First-principles data

1. KNaIn2Po4 (space group P4/mcc): r2SCAN+rVV10 ρ_calc 6.80 g/cc, energy relative to competing phases 0 meV per atom, cohesive energy Ec 2.77 eV per atom